Calculated properties

formula; symmetry; measured; method; result
trigonal CdCl6CsCu; P312; -; r²SCAN+rVV10 shifted to the HSE06 gap; "ordinary refractive index at 589 nm 2.42; c-axis refractive index at 589 nm 2.35"
orthorhombic Ba3Cr2O9Ta; Ama2; -; r²SCAN+U shifted to the HSE06 gap; "refractive index at 589 nm for light polarized along a 0.84; nb(589 nm) 2.05; c-axis refractive index at 589 nm 1.91"
monoclinic MgSO4·4H2O; P2_1/c; refractive index 1.491 (leonhardtite (starkeyite), at 589 nm, middle principal value), refractive index 1.497 (leonhardtite (starkeyite), at 589 nm, greatest principal value); r²SCAN+rVV10 shifted to the HSE06 gap; "refractive index n at 589 nm for polarisation normal to (100) 1.51; c-axis refractive index at 589 nm 1.53; nb(589 nm) 1.53"
monoclinic AcN6TmW2; C2/c; -; r²SCAN shifted to the HSE06 gap; "real part of the refractive index at 589 nm with the electric field 31° off the a axis 2.60; nb(589 nm) 2.68; refractive index at 48° from [001] at a wavelength of 589 nm 2.75"
AcCuSbH; P3m1; -; r²SCAN shifted to the HSE06 gap; "ordinary refractive index at 589 nm 5.47; c-axis refractive index at 589 nm 6.39"
Sr2(CN2)BrCl; Cm; -; r²SCAN shifted to the HSE06 gap; "nb(589 nm) 1.71; refractive index at 24° from [001] at a wavelength of 589 nm 1.72; real part of the refractive index at 589 nm with the electric field 17° off the a axis 1.98"
orthorhombic Cu3Po2Se2Ta; Cmm2; -; r²SCAN shifted to the HSE06 gap+SOC; "refractive index at 589 nm for light polarized along a 4.01; nb(589 nm) 3.56; c-axis refractive index at 589 nm 3.58"
C18H15ClN2O2S; P-1; -; r²SCAN+rVV10 shifted to the HSE06 gap; "n(589 nm) at 17° from the b axis 1.64; real part of the refractive index at 589 nm with the electric field 24° off the a axis 1.91; refractive index at 12° from [001] at a wavelength of 589 nm 2.04"
monoclinic EuNa5P4Ta; Cc; -; r²SCAN shifted to the HSE06 gap; "real part of the refractive index at 589 nm with the electric field 31° off the a axis 2.40; nb(589 nm) 2.55; refractive index at 30° from [001] at a wavelength of 589 nm 2.80"
hexagonal Cs2Ge3O9Ti; P6_3/m; -; r²SCAN shifted to the HSE06 gap; "ordinary refractive index at 589 nm 1.81; c-axis refractive index at 589 nm 1.89"
trigonal Cl6CsPaTl; P-31c; -; r²SCAN+rVV10 shifted to the HSE06 gap; "ordinary refractive index at 589 nm 1.76; c-axis refractive index at 589 nm 1.71"
Ag3BiS3; R3c; -; r²SCAN shifted to the HSE06 gap; "ordinary refractive index at 589 nm 3.29; c-axis refractive index at 589 nm 3.18"
trigonal O6SrTa2; P-31m; -; r²SCAN shifted to the HSE06 gap; "ordinary refractive index at 589 nm 2.00; c-axis refractive index at 589 nm 1.89"
triclinic C15H20O4S; P-1; -; r²SCAN+rVV10 shifted to the HSE06 gap; "real part of the refractive index at 589 nm with the electric field 18° off the a axis 1.59; n(589 nm) at 51° from the b axis 1.73; refractive index at 36° from [001] at a wavelength of 589 nm 1.76"
trigonal Ca6ClI2N3; P-3m1; -; r²SCAN shifted to the HSE06 gap; "ordinary refractive index at 589 nm 2.25; c-axis refractive index at 589 nm 2.30"
orthorhombic La2O5Sn; Pnma; -; r²SCAN shifted to the HSE06 gap; "refractive index at 589 nm for light polarized along a 2.00; nb(589 nm) 2.02; c-axis refractive index at 589 nm 2.00"
PdSnTe3; C2/m; -; r²SCAN+rVV10 shifted to the HSE06 gap; "real part of the refractive index at 589 nm with the electric field 25° off the a axis 3.54; nb(589 nm) 4.83; refractive index at 40° from [001] at a wavelength of 589 nm 4.44"
Zn2CrSbO6; P21/m; -; r²SCAN+U shifted to the HSE06 gap; "real part of the refractive index at 589 nm with the electric field 30° off the a axis 2.11; nb(589 nm) 2.12; refractive index at 30° from [001] at a wavelength of 589 nm 2.13"
orthorhombic As4Ga3K3; Pnna; -; r²SCAN+rVV10 shifted to the HSE06 gap; "refractive index at 589 nm for light polarized along a 3.55; nb(589 nm) 3.13; c-axis refractive index at 589 nm 3.48"
rhombohedral Cl6PtSr; R-3m; -; r²SCAN+rVV10 shifted to the HSE06 gap; "ordinary refractive index at 589 nm 2.22; c-axis refractive index at 589 nm 2.40"
tetragonal Br2F2K2Mn; I4/mmm; -; r²SCAN+U shifted to the HSE06 gap; "ordinary refractive index at 589 nm 1.65; c-axis refractive index at 589 nm 1.72"
monoclinic Ac2CaCoO6; P2_1/c; -; r²SCAN+U shifted to the HSE06 gap; "nb(589 nm) 2.32; refractive index at 50° from [001] at a wavelength of 589 nm 2.33; real part of the refractive index at 589 nm with the electric field 15° off the a axis 2.35"
monoclinic Cl6CrMn; C2; -; r²SCAN+U+rVV10 shifted to the HSE06 gap; "refractive index at 46° from [001] at a wavelength of 589 nm 2.29; nb(589 nm) 2.37; real part of the refractive index at 589 nm with the electric field 30° off the a axis 2.73"
trigonal CsMo2O8Pu; P-3m1; -; r²SCAN shifted to the HSE06 gap; "ordinary refractive index at 589 nm 1.94; c-axis refractive index at 589 nm 1.89"